We ran GGA-PBE on AlNiScSi (Cmc2_1) and found that its shear modulus is 76 GPa and its Young's modulus is 189 GPa. We ran r²SCAN on lithium metavanadate (C2/c) (spin-restricted) and found that its density is 3.49 g/cm³ and its cohesive energy is 5.43 eV/atom. In experiments on LiVO3 (monoclinic, C2/c), the density is 3.0005 g/cm³. When Ir6Zr2B (Fm-3m) is calculated with r²SCAN, the calculated band gap is 0.0 eV. We ran HSE on CaAs (P-62m) and found that its calculated least direct gap is 1.58 eV. When TiNb2Mo (Immm) is calculated with r²SCAN, the magnetic moment is 0.0 μB/atom. We ran r2SCAN+rVV10 on mercurous molybdate (P2/c) and found that its volume is 19 Å³/atom. When CuLi3O2 (P4_2/mnm) is calculated with r²SCAN, the magnetic moment is 0.0 μB/atom. We ran r²SCAN on Y6NiGa2 (Immm) and found that its density is 5.19 g/cm³, its cohesive energy is 4.32 eV/atom and its states at Fermi level is 0.567 per eV per atom.